Relaxed structures from a DFT study of an ordered monolayer of the silanetriol C6H3F5O3Si (O-H* + R-Si(OH)3 → O-Si(OH)2R* + H2O, R = pentafluorophenyl) on β-Si3N4(0001) with 6.0 OH and 6.0 NH per nm²

They can include metastable forms, forms that only their symmetry keeps from distorting, and reference structures, such as a clean host or a free molecule. Many lattices were held, and may come from another functional. Learned potentials proposed many of the starting structures, and made any amorphous part.

A slab (12 C, 10 F, 14 H, 20 N, 7 O and 17 Si atoms), relaxed in rev-vdW-DF2 with the first 20 atoms held:
80
Lattice="6.5791 3.7984 0 -6.5791 3.7984 0 0 0 36" pbc="T T F"
H 1.971 1.461 1
H 4.328 4.775 1
H 0.28 5.159 1
H -0.657 2.727 1.36
H -3.89 3.005 1.359
H -2.033 5.664 1.36
Si 1.52 2.207 2.197
N -0.203 2.392 2.197
N -4.406 2.779 2.197
N 2.193 3.798 2.197
Si 3.908 4.011 2.197
Si 1.152 5.177 2.197
N -1.97 6.225 2.197
N 1.97 1.372 3.649
Si -1.152 2.42 3.649
Si -3.908 3.586 3.649
N -2.193 3.798 3.649
N 4.406 4.818 3.649
N 0.203 5.205 3.649
Si -1.52 5.389 3.649
Si 1.515 2.206 5.104
N -0.218 2.387 5.112
N -4.403 2.789 5.106
N 2.196 3.799 5.134
Si 3.917 4.008 5.124
Si 1.153 5.181 5.109
N -1.95 6.219 5.113
N 1.995 1.391 6.552
Si -1.158 2.409 6.585
Si -3.913 3.594 6.573
N 4.386 4.815 6.604
N 0.216 5.173 6.573
Si -1.508 5.386 6.584
N -2.196 3.795 6.67
Si 1.541 2.192 8.017
N -0.15 2.371 7.962
N -4.448 2.741 7.965
Si 1.141 5.152 8.035
N -1.979 6.256 7.977
Si 3.938 4.012 8.082
N 2.211 3.786 8.206
H -3.862 2.89 8.795
H -2.08 5.668 8.813
H -0.629 2.397 8.866
O 1.978 1.45 9.428
O 0.264 5.199 9.423
O 4.412 4.737 9.527
H -4.975 4.357 9.574
H 2.21 3.629 10.085
O -2 4.901 10.621
O -3.595 2.8 10.771
H -2.975 3.588 10.762
Si -0.366 4.647 10.805
Si 3.59 5.09 10.928
O -0.33 3.016 10.963
F -6.444 3.802 11.009
O 2.385 3.965 11.009
H 0.526 2.572 11.127
H -2.456 5.598 11.132
C 0.517 6.969 12.155
C 0.291 5.604 12.285
C 4.278 4.956 12.706
F 3.982 2.57 12.77
F 1.407 1.447 12.893
F -2.156 3.535 13.044
C -5.447 3.946 13.128
C 4.28 3.741 13.403
C -2.051 2.271 13.524
C 0.684 5.047 13.504
F 0.558 3.72 13.728
C -5.091 3.361 14.338
C 1.254 5.797 14.531
C 4.562 3.604 14.759
C -1.753 2.185 14.885
F -4.511 4.095 15.304
F -2.023 6.188 15.344
C 4.856 4.739 15.508
F -1.532 3.296 15.611
F 1.61 5.213 15.695
F -1.441 0.839 16.815

A slab (12 C, 10 F, 14 H, 20 N, 7 O and 17 Si atoms), relaxed in rev-vdW-DF2 with the first 20 atoms held:
80
Lattice="6.5791 3.7984 0 -6.5791 3.7984 0 0 0 36" pbc="T T F"
H 1.971 1.461 1
H 4.328 4.775 1
H 0.28 5.159 1
H -0.657 2.727 1.36
H -3.89 3.005 1.359
H -2.033 5.664 1.36
Si 1.52 2.207 2.197
N -0.203 2.392 2.197
N -4.406 2.779 2.197
N 2.193 3.798 2.197
Si 3.908 4.011 2.197
Si 1.152 5.177 2.197
N -1.97 6.225 2.197
N 1.97 1.372 3.649
Si -1.152 2.42 3.649
Si -3.908 3.586 3.649
N -2.193 3.798 3.649
N 4.406 4.818 3.649
N 0.203 5.205 3.649
Si -1.52 5.389 3.649
Si 1.514 2.203 5.12
N -0.217 2.391 5.116
N -4.405 2.792 5.105
N 2.192 3.798 5.122
Si 3.911 4.007 5.108
Si 1.151 5.18 5.111
N -1.965 6.211 5.108
N 1.973 1.385 6.591
Si -1.152 2.404 6.593
Si -3.919 3.595 6.574
N 4.385 4.82 6.564
N 0.205 5.191 6.576
Si -1.517 5.39 6.581
N -2.195 3.795 6.695
N -0.163 2.349 8.002
N -4.452 2.741 7.965
Si 3.881 4.032 8.026
Si 1.144 5.142 8.03
N -1.972 6.287 7.969
Si 1.536 2.202 8.071
N 2.184 3.791 8.125
H -3.752 2.827 8.708
H -0.607 2.789 8.824
H -2.224 5.715 8.782
O 4.214 4.83 9.437
O 2.047 1.494 9.486
O 0.308 5.205 9.458
H -0.008 7.187 9.578
H -1.43 1.147 9.713
O 0.075 0.059 10.442
O -1.156 3.384 10.509
H 2.57 5.943 10.569
Si -4.941 4.316 10.726
O -3.837 3.082 10.784
H -2.1 3.194 10.755
Si -0.647 4.914 10.754
O -2.032 5.788 10.799
H 4.571 2.953 10.955
F 2.249 4.066 11.565
C 0.3 5.17 12.372
C 1.623 1.12 12.517
F -0.693 1.731 12.454
C 1.6 4.713 12.582
F -2.735 4.104 12.977
C 0.469 1.629 13.135
C -3.869 4.728 13.385
F -1.475 6.437 13.358
C -0.257 5.862 13.455
C 2.313 4.925 13.757
F 3.585 4.513 13.888
C 0.419 2.023 14.471
C -3.883 5.104 14.728
C 0.398 6.053 14.669
C 1.7 5.585 14.82
F -0.713 2.54 14.991
C 1.548 1.875 15.272
F -2.8 4.904 15.504
F -0.197 6.725 15.674
F 2.371 5.792 15.964
F 1.521 2.253 16.56

A slab (12 C, 10 F, 14 H, 20 N, 7 O and 17 Si atoms), relaxed in rev-vdW-DF2 with the first 20 atoms held:
80
Lattice="6.5791 3.7984 0 -6.5791 3.7984 0 0 0 36" pbc="T T F"
H 1.971 1.461 1
H 4.328 4.775 1
H 0.28 5.159 1
H -0.657 2.727 1.36
H -3.89 3.005 1.359
H -2.033 5.664 1.36
Si 1.52 2.207 2.197
N -0.203 2.392 2.197
N -4.406 2.779 2.197
N 2.193 3.798 2.197
Si 3.908 4.011 2.197
Si 1.152 5.177 2.197
N -1.97 6.225 2.197
N 1.97 1.372 3.649
Si -1.152 2.42 3.649
Si -3.908 3.586 3.649
N -2.193 3.798 3.649
N 4.406 4.818 3.649
N 0.203 5.205 3.649
Si -1.52 5.389 3.649
Si 1.515 2.208 5.101
N -0.218 2.391 5.113
N -4.403 2.789 5.108
N 2.195 3.8 5.118
Si 3.915 4.007 5.122
Si 1.153 5.181 5.111
N -1.952 6.217 5.113
N 1.99 1.392 6.552
Si -1.16 2.407 6.585
Si -3.913 3.598 6.574
N 4.387 4.814 6.603
N 0.219 5.185 6.579
Si -1.506 5.385 6.586
N -2.195 3.793 6.668
Si 1.537 2.218 8.004
N -0.157 2.358 7.968
N -4.449 2.761 7.983
Si 1.151 5.154 8.043
N -1.977 6.249 7.98
N 2.21 3.796 8.134
Si 3.923 3.993 8.065
H -3.809 2.873 8.774
H -2.068 5.67 8.829
H -0.628 2.373 8.877
O 1.975 1.475 9.429
O 0.299 5.184 9.446
H -4.985 4.376 9.53
O 4.373 4.693 9.539
H 2.419 2.896 10.515
O -2.018 4.867 10.509
H -2.638 4.115 10.658
Si -0.43 4.562 10.748
O -3.616 2.589 10.837
O -0.352 2.937 10.961
Si 3.566 4.836 10.96
F 0.063 7.548 11.017
O 2.398 3.696 11.1
H 0.485 2.551 11.277
H -4.12 2.89 11.621
C 0.434 6.892 12.153
C 0.228 5.517 12.254
C 4.27 4.781 12.738
F 4.023 2.399 12.829
F 1.299 1.371 12.939
F -2.206 3.373 13.033
C -5.526 3.859 13.139
C -2.073 2.114 13.534
C 4.283 3.569 13.451
C 0.623 4.955 13.468
F 0.501 3.629 13.687
C -5.156 3.256 14.342
C 1.195 5.691 14.51
C 4.561 3.472 14.813
C -1.779 2.059 14.896
F -4.584 3.983 15.315
F -2.009 6.069 15.427
C 4.838 4.624 15.541
F -1.573 3.187 15.603
F 1.559 5.087 15.657
F 5.112 4.552 16.853

A slab (6 C, 5 F, 13 H, 20 N, 5 O and 16 Si atoms), relaxed in rev-vdW-DF2 with the first 20 atoms held:
65
Lattice="6.5791 3.7984 0 -6.5791 3.7984 0 0 0 36" pbc="T T F"
H 1.971 1.461 1
H 4.328 4.775 1
H 0.28 5.159 1
H -0.657 2.727 1.36
H -3.89 3.005 1.359
H -2.033 5.664 1.36
Si 1.52 2.207 2.197
N -0.203 2.392 2.197
N -4.406 2.779 2.197
N 2.193 3.798 2.197
Si 3.908 4.011 2.197
Si 1.152 5.177 2.197
N -1.97 6.225 2.197
N 1.97 1.372 3.649
Si -1.152 2.42 3.649
Si -3.908 3.586 3.649
N -2.193 3.798 3.649
N 4.406 4.818 3.649
N 0.203 5.205 3.649
Si -1.52 5.389 3.649
Si 1.512 2.205 5.111
N -0.218 2.393 5.11
N -4.399 2.792 5.115
N 2.192 3.797 5.125
Si 3.91 4.007 5.105
Si 1.151 5.184 5.116
N -1.963 6.214 5.111
N 1.968 1.383 6.575
Si -1.155 2.418 6.585
Si -3.92 3.591 6.596
N 4.387 4.827 6.558
N 0.214 5.192 6.576
Si -1.505 5.398 6.588
N -2.196 3.805 6.696
Si 1.546 2.22 8.028
N -0.149 2.399 7.98
N -4.465 2.753 7.996
Si 3.88 4.05 8.015
N -1.989 6.295 7.976
Si 1.12 5.162 8.069
N 2.188 3.805 8.156
H -0.563 2.926 8.755
H -3.919 2.975 8.832
H -2.067 5.696 8.801
O 2.014 1.395 9.428
O 4.342 4.911 9.35
O 0.185 5.087 9.43
H 0.018 5.96 9.868
H 2.353 2.02 10.103
H 0.694 0.501 10.191
O 6.509 3.807 10.608
Si 5.046 4.53 10.76
O 4.035 3.443 11.479
C -1.419 2.34 11.741
F -3.795 2.532 11.668
F 0.966 2.373 11.878
C -2.596 3.017 12.077
C -0.232 2.935 12.17
H 4.074 3.313 12.442
C -2.6 4.186 12.83
C -0.19 4.117 12.906
C -1.387 4.739 13.237
F -3.752 4.802 13.171
F 0.983 4.649 13.303
F -1.385 5.894 13.942

A slab (6 C, 5 F, 13 H, 20 N, 5 O and 16 Si atoms), relaxed in rev-vdW-DF2 with the first 20 atoms held:
65
Lattice="6.5791 3.7984 0 -6.5791 3.7984 0 0 0 36" pbc="T T F"
H 1.971 1.461 1
H 4.328 4.775 1
H 0.28 5.159 1
H -0.657 2.727 1.36
H -3.89 3.005 1.359
H -2.033 5.664 1.36
Si 1.52 2.207 2.197
N -0.203 2.392 2.197
N -4.406 2.779 2.197
N 2.193 3.798 2.197
Si 3.908 4.011 2.197
Si 1.152 5.177 2.197
N -1.97 6.225 2.197
N 1.97 1.372 3.649
Si -1.152 2.42 3.649
Si -3.908 3.586 3.649
N -2.193 3.798 3.649
N 4.406 4.818 3.649
N 0.203 5.205 3.649
Si -1.52 5.389 3.649
Si 1.515 2.205 5.107
N -0.217 2.388 5.113
N -4.397 2.791 5.11
N 2.192 3.799 5.127
Si 3.913 4.008 5.116
Si 1.154 5.185 5.109
N -1.963 6.212 5.113
N 1.989 1.383 6.561
Si -1.151 2.399 6.591
Si -3.906 3.588 6.585
N 4.384 4.816 6.577
N 0.211 5.2 6.569
Si -1.513 5.397 6.593
N -2.184 3.796 6.699
Si 1.571 2.203 8.024
N -0.132 2.36 7.981
N -4.429 2.723 7.977
Si 1.142 5.147 8.022
N -1.972 6.289 7.989
Si 3.904 4.046 8.069
N 2.193 3.799 8.172
H -0.612 2.734 8.803
H -3.769 2.822 8.754
H -2.042 5.706 8.825
O 2.11 1.369 9.351
O 4.305 4.883 9.437
O 0.164 5.175 9.399
H -1.419 0.821 9.863
H 0.518 4.586 10.095
H 0.074 6.794 10.174
O 0.051 0.092 10.616
Si 1.447 0.934 10.774
O 0.987 2.276 11.614
C -3.802 3.749 11.687
F -2.414 5.682 11.691
F 1.561 5.484 11.785
H 1.677 2.87 11.961
C -3.913 2.42 12.092
C -2.613 4.382 12.057
C -2.936 1.758 12.827
C -1.619 3.769 12.815
C -1.784 2.439 13.206
F 3.465 4.264 13.186
F -0.518 4.447 13.195
F -0.854 1.829 13.956

A slab (6 C, 5 F, 13 H, 20 N, 5 O and 16 Si atoms), relaxed in rev-vdW-DF2 with the first 20 atoms held:
65
Lattice="6.5791 3.7984 0 -6.5791 3.7984 0 0 0 36" pbc="T T F"
H 1.971 1.461 1
H 4.328 4.775 1
H 0.28 5.159 1
H -0.657 2.727 1.36
H -3.89 3.005 1.359
H -2.033 5.664 1.36
Si 1.52 2.207 2.197
N -0.203 2.392 2.197
N -4.406 2.779 2.197
N 2.193 3.798 2.197
Si 3.908 4.011 2.197
Si 1.152 5.177 2.197
N -1.97 6.225 2.197
N 1.97 1.372 3.649
Si -1.152 2.42 3.649
Si -3.908 3.586 3.649
N -2.193 3.798 3.649
N 4.406 4.818 3.649
N 0.203 5.205 3.649
Si -1.52 5.389 3.649
Si 1.513 2.207 5.108
N -0.219 2.389 5.115
N -4.395 2.793 5.11
N 2.19 3.803 5.133
Si 3.913 4.006 5.117
Si 1.152 5.191 5.113
N -1.971 6.208 5.109
N 1.979 1.388 6.568
Si -1.154 2.393 6.594
Si -3.91 3.591 6.586
N 4.417 4.783 6.588
N 0.212 5.232 6.575
Si -1.512 5.384 6.576
N -2.186 3.792 6.68
Si 1.542 2.217 8.026
N -0.15 2.387 7.992
N -4.385 2.712 7.973
Si 1.149 5.165 8.047
N -2.016 6.22 8.027
Si 3.901 4.037 8.081
N 2.189 3.803 8.176
H -2.57 5.589 8.625
H -3.762 2.84 8.776
H -0.605 2.812 8.804
H -0.716 5.705 9.036
O 2.132 1.375 9.322
O 4.335 4.859 9.429
O 0.13 5.261 9.364
H -1.406 0.815 9.892
H 0.233 6.798 10.36
O 0.148 0.135 10.695
Si 1.569 0.949 10.806
O -3.946 3.734 11.511
F -1.086 2.554 11.632
C 1.305 2.56 11.732
F 3.665 2.817 11.81
H -3.045 3.994 11.773
C 0.076 3.135 12.039
C 2.428 3.295 12.119
C -0.042 4.332 12.737
C 2.358 4.494 12.822
F -1.269 4.835 13.016
C 1.102 5.014 13.141
F 3.473 5.133 13.218
F 0.996 6.157 13.838
